Calculated properties

polar orthorhombic (Pca21) Hf0.5Zr0.5O2 with Sr on 3.12% of the cation sites and compensating vacancies on 1.56% of the O sites, (001) film with εxx = εyy = -3% in the film plane, one Zr16Hf15SrO63 SQS supercell, homogeneous reversal, former spacer layers carrying the polarization afterwards and former polar layers acting as spacers | r²SCAN+rVV10 (remark: this method missed its lab check; real films switch at far lower fields) | intrinsic coercive field from the path's steepest slope (forward) 12.7 MV/cm | intrinsic coercive field from the path's steepest slope (backward) 10.7 MV/cm
polar orthorhombic (Pca21) HfO2 with Lu on 6.25% of the cation sites and compensating vacancies on 1.56% of the O sites, (111) film at +2% biaxial strain, one quasi-random Hf30Lu2O63 cell, uniform polarization reversal through the tetragonal structure | DFT (LDA) (remark: the same calculation in r2SCAN+rVV10 missed its lab check; real films switch at far lower fields) | intrinsic coercive field from the path's steepest slope (forward) 10.4 MV/cm | intrinsic coercive field from the path's steepest slope (backward) 12.1 MV/cm
polar orthorhombic (Pca21) Hf0.5Zr0.5O2 with Y on 12.5% of the cation sites and W on 6.25% of the cation sites, stress-free, one quasi-random Hf13Zr13Y4W2O64 cell, uniform polarization reversal through the tetragonal structure | DFT (PBEsol) (remark: the same calculation in r2SCAN+rVV10 missed its lab check; real films switch at far lower fields) | intrinsic coercive field from the path's steepest slope (forward) 11.7 MV/cm | intrinsic coercive field from the path's steepest slope (backward) 8.6 MV/cm
wurtzite Zn0.67Mg0.33O with La on 4.17% of the cation sites and compensating vacancies on 2.08% of the cation sites, stress-free, one quasi-random Zn29Mg16La2O48 cell, uniform polarization reversal through the layered hexagonal structure | r²SCAN+rVV10 (remark: this method missed its lab check; real films switch at far lower fields) | intrinsic coercive field from the path's steepest slope (forward) 9.3 MV/cm | intrinsic coercive field from the path's steepest slope (backward) 9.8 MV/cm
polar orthorhombic (Pca21) ZrO2 with La on 6.25% of the cation sites and compensating vacancies on 1.56% of the O sites, (111) thin film, in-plane biaxial strain +2%, one Zr30La2O63 quasirandom supercell, homogeneous ferroelectric switching along the Pbcm path in which O²⁻ penetrates the cation planes | DFT (PBEsol) (remark: the same calculation in r2SCAN+rVV10 missed its lab check; real films switch at far lower fields) | intrinsic coercive field from the path's steepest slope (forward) 16.2 MV/cm | intrinsic coercive field from the path's steepest slope (backward) 14.9 MV/cm
wurtzite ZnO with Al on 12.5% of the cation sites and compensating vacancies on 6.25% of the cation sites, stress-free, one quasi-random Zn39Al6O48 cell, uniform polarization reversal through the layered hexagonal structure | DFT (LDA) (remark: the same calculation in r2SCAN+rVV10 missed its lab check; real films switch at far lower fields) | intrinsic coercive field from the path's steepest slope (forward) 15.1 MV/cm | intrinsic coercive field from the path's steepest slope (backward) 13.7 MV/cm
Hf0.5Zr0.5O2:Sn (Pca2₁, Sn on 6.25% of cation sites), (001) film with εxx = εyy = -2% in the film plane, one Hf15Zr15Sn2O64 SQS supercell, homogeneous reversal, former spacer layers carrying the polarization afterwards and former polar layers acting as spacers | DFT (PBEsol) (remark: the same calculation in r2SCAN+rVV10 missed its lab check; real films switch at far lower fields) | intrinsic coercive field from the path's steepest slope (forward) 15.3 MV/cm | intrinsic coercive field from the path's steepest slope (backward) 15.2 MV/cm
polar orthorhombic (Pca21) Hf0.25Zr0.75O2 with Ti on 3.12% of the cation sites, stress-free, one quasi-random Zr24Hf7TiO64 cell, uniform polarization reversal with the polar and spacer layers swapping roles | DFT (PBEsol) (remark: the same calculation in r2SCAN+rVV10 missed its lab check; another path to the same state is lower; real films switch at far lower fields) | intrinsic coercive field from the path's steepest slope (forward) 15.3 MV/cm | intrinsic coercive field from the path's steepest slope (backward) 15.4 MV/cm
ZrO2:Ti (Pca2₁, Ti on 12.5% of cation sites), (001) film with εxx = εyy = +2% in the film plane, one Zr28Ti4O64 SQS supercell, homogeneous reversal, former spacer layers carrying the polarization afterwards and former polar layers acting as spacers | r²SCAN+rVV10 (remark: this method missed its lab check; the path passes a structure below both polar states; real films switch at far lower fields) | intrinsic coercive field from the path's steepest slope (forward) 19.2 MV/cm | intrinsic coercive field from the path's steepest slope (backward) 26.5 MV/cm
polar orthorhombic (Pca21) Hf0.75Zr0.25O2 with Mg on 6.25% of the cation sites and compensating vacancies on 3.12% of the O sites, zero stress, single Hf23Zr7Mg2O62 SQS, homogeneous polarization switching via Pbcm, O ions crossing the cation planes | r²SCAN+rVV10 (remark: this method missed its lab check; real films switch at far lower fields) | intrinsic coercive field from the path's steepest slope (forward) 21.4 MV/cm | intrinsic coercive field from the path's steepest slope (backward) 15.7 MV/cm
wurtzite ZnO with lanthanum substituted on 8.33% of cation sites and a compensating cation-vacancy concentration of 4.17% of cation sites, σ = 0, Zn42La4O48 SQS (one configuration), homogeneous P reversal, wurtzite → h-BN-like → inverted wurtzite | DFT (r2SCAN) (remark: the same calculation in r2SCAN+rVV10 missed its lab check; real films switch at far lower fields) | intrinsic coercive field from the path's steepest slope (forward) 15.2 MV/cm | intrinsic coercive field from the path's steepest slope (backward) 13.5 MV/cm
Y- and P-codoped o-HfO2 (Pca2₁), Y at 3.12% and P at 3.12% of the cation sublattice, zero stress, single Hf30YPO64 SQS cell, homogeneous polarization switching with polar and spacer layers interchanged | DFT (r2SCAN) (remark: the same calculation in r2SCAN+rVV10 missed its lab check; another path to the same state is lower; real films switch at far lower fields) | intrinsic coercive field from the path's steepest slope (forward) 14.2 MV/cm | intrinsic coercive field from the path's steepest slope (backward) 16.3 MV/cm